Computed values

Crystal  System  Functional  Remark  Length of the Ta–H bond [angstrom]  Shortest Ta–Ta bond length [angstrom]  Upper end of the Ta–Ta bond-length range [angstrom]
clean Ta(110) surface  surface Ta atom (bonded to H and 10 Ta; level with the adsorbate-free surface's top heavy atom; one of 3 alike) beside reacted SiH3(NiPr2) (split into C6H14NSi (on Ta) and 3 × H (on Ta)), adsorbate coverage of 0.81 per nm²  r²SCAN+rVV10  other products may be lower  2.01  2.76  3.33